Task: estimate the r2SCAN+D4 result for ordered WTe0.25S1.75 in No. 160.
Answer: shear elastic modulus 35 GPa and Young's modulus E 85 GPa

Q: What does LDA give for Hg2CuPt2 in No. 65?
A: The shear elastic modulus is 40 GPa and the Young's modulus E is 110 GPa.

Q: What does r²SCAN give for CsCl-type HgLi in No. 221?
A: The shear elastic modulus is 19 GPa and the Young's modulus E is 48 GPa.

Task: estimate the r²SCAN result for RbB4CN3 in Cmcm.
Answer: shear elastic modulus 54 GPa and Young's modulus E 135 GPa